Formula	Symmetry	System	Theory	Remark	Result
AsMo	I4₁md, tetragonal	(110) surface plane, 5.9 Å slab	DFT-PBE	-	density of states within about 0.2 eV of the Fermi level 0.730 states/eV per atom
ordered W₀.₅Mo₀.₅Si₂	C2/m, monoclinic	(100) surface plane, 15.6 Å slab	optB88-vdW	-	density of states within about 0.2 eV of the Fermi level 0.273 states/eV per atom
LaPt₂Si₂	P4/nmm, tetragonal	-	DFT-PBE	-	density of states within about 0.2 eV of the Fermi level 0.523 states/eV per atom
gamma′-Co₃Ta	-	(111) surface plane, 10.5 Å slab	DFT-PBEsol	-	density of states within about 0.2 eV of the Fermi level 1.398 states/eV per atom
Au	-	(111) film, about 12 Å thick, with Ag for the outermost Au	vdW-DF-cx	-	density of states within about 0.2 eV of the Fermi level 0.289 states/eV per atom
Ta2WCN2	Amm2	-	DFT-PBEsol	-	density of states within about 0.2 eV of the Fermi level 0.058 states/eV per atom; shear modulus (Hill average) 266.5 GPa; Young's modulus (Hill average) 646.1 GPa
Co3Ag	I4/mmm	(100) surface, 7.4 Å film	DFT-PBE	-	density of states within about 0.2 eV of the Fermi level 1.141 states/eV per atom; spin polarisation near the Fermi level -75.02 %; largest spin moment on one atom 1.805 μB
Cr2C	P-3m1	-	DFT-PBEsol	-	density of states within about 0.2 eV of the Fermi level 0.720 states/eV per atom; mean Fermi velocity 3.807 10⁵ m/s
B2 AlRu	Pm3̄m, cubic	(110) surface plane, 12.6 Å slab	DFT-PBE	-	density of states within about 0.2 eV of the Fermi level 0.960 states/eV per atom
TiO	-	(11-20) film, about 8 Å thick, with Sn for the outermost Ti	rVV10	-	density of states within about 0.2 eV of the Fermi level 0.501 states/eV per atom
NiSi	Pmmn, orthorhombic	-	DFT-r2SCAN	-	density of states within about 0.2 eV of the Fermi level 0.258 states/eV per atom; mean Fermi velocity 6.063 10⁵ m/s
rock-salt InN	Fm-3m	(001) surface, 14.0 Å film	r2SCAN+D4	-	density of states within about 0.2 eV of the Fermi level 0.108 states/eV per atom
AuCuSn₂	Pnnm, orthorhombic	(010) surface plane, 3.6 Å slab	rev-vdW-DF2	-	density of states within about 0.2 eV of the Fermi level 0.535 states/eV per atom
CuSn₄	Ccce, orthorhombic	(110) surface plane, 11.1 Å slab	PBE+D3	-	density of states within about 0.2 eV of the Fermi level 0.453 states/eV per atom
Ge-IV	-	-	DFT-r2SCAN	-	density of states within about 0.2 eV of the Fermi level 0.136 states/eV per atom
Ge₂SiTe₂Zn	R3m, rhombohedral	atomically thin sheet, 1L	DFT (LDA)	doubtful	density of states within about 0.2 eV of the Fermi level 0.241 states/eV per atom
Ge₂W	I4/mmm, tetragonal	(100) surface plane, 6.6 Å slab	r2SCAN+rVV10	-	density of states within about 0.2 eV of the Fermi level 0.733 states/eV per atom
Se₄SnTi	P2/m, monoclinic	atomically thin sheet, 2-layer-thick film	DFT (LDA)	-	density of states within about 0.2 eV of the Fermi level 0.242 states/eV per atom
AgInSn	Amm2	(010) surface, 8.7 Å film	DFT-PBE	doubtful	density of states within about 0.2 eV of the Fermi level 0.334 states/eV per atom
SrAs	P-62m	(10-10) surface, 7.1 Å film	DFT-PBEsol	doubtful	density of states within about 0.2 eV of the Fermi level 0.488 states/eV per atom
LiNiP	P4/nmm, tetragonal	-	DFT-PBE	-	density of states within about 0.2 eV of the Fermi level 0.703 states/eV per atom
Hf₂RhV	P4/mmm, tetragonal	-	DFT-PBEsol	-	density of states within about 0.2 eV of the Fermi level 1.050 states/eV per atom; mean Fermi velocity 3.218 10⁵ m/s
PtGe2	Pnnm	-	DFT (LDA)	-	density of states within about 0.2 eV of the Fermi level 0.373 states/eV per atom
alpha-Zr	-	(0001) surface plane, 7.7 Å slab	WC	-	density of states within about 0.2 eV of the Fermi level 1.624 states/eV per atom
ZrTiSi2	Pmn21	(100) surface, 7.4 Å film	WC	-	density of states within about 0.2 eV of the Fermi level 0.600 states/eV per atom
sederholmite (NiSe)	-	(101̄0) surface plane, 6.3 Å slab	DFT (LDA)	-	density of states within about 0.2 eV of the Fermi level 0.694 states/eV per atom
GeSiW	-	slab model of the (110) surface, thickness ≈ 9 Å	DFT (LDA)	-	density of states within about 0.2 eV of the Fermi level 0.596 states/eV per atom
AsSiTa	P4/nmm, tetragonal	(100) surface plane, 10.4 Å slab	DFT-r2SCAN	-	density of states within about 0.2 eV of the Fermi level 0.413 states/eV per atom
ordered PtGe₀.₅Si₀.₅	Pmn2₁, orthorhombic	(100) surface plane, 5.4 Å slab	DFT-r2SCAN	-	density of states within about 0.2 eV of the Fermi level 0.446 states/eV per atom
γ-CMo	P6̄m2, hexagonal	-	DFT-PBEsol	-	density of states within about 0.2 eV of the Fermi level 0.211 states/eV per atom; mean Fermi velocity 5.675 10⁵ m/s
Ca₂N	R3̄m, rhombohedral	(112̄0) surface plane, 3.6 Å slab	r2SCAN+rVV10	-	density of states within about 0.2 eV of the Fermi level 0.399 states/eV per atom
Ta2PdS6	C2/m	sheet, 1 layer	PBE+D3(BJ)	-	density of states within about 0.2 eV of the Fermi level 0.158 states/eV per atom